Computed values

Formula; System; Functional; Remark; χ (bulk CBM, P⁺ surface) [eV]; Depth of the bulk conduction band minimum below the vacuum level of the negative polar face [eV]
unsupported (001) nanosheet comprising 6 cationic layers of orthorhombic Pca21-Hf0.5Zr0.5O2; polar axis c, Hf and Zr in alternate planes, with 1 × (Cl⁻ added on the positive face and H⁺ added on the negative face) per 26 Å² cell; HSE06 on r²SCAN+rVV10 geometries; "not checked against measurements; sensitive to the arrangement of H; the k-mesh can miss a band edge"; 2.19; 1.73